First-principles data

r2SCAN meta-GGA predicts that Na incorporated on the Nb sublattice in rhombohedral LiNbO3 [R3c, no. 161] (remark: this charge state isn't settled) has a local magnetic moment on the Na atom in charge state +3, within its PAW sphere of 0.00 μ_B and a local magnetic moment on the Na atom in charge state +1, within its PAW sphere of 0.00 μ_B.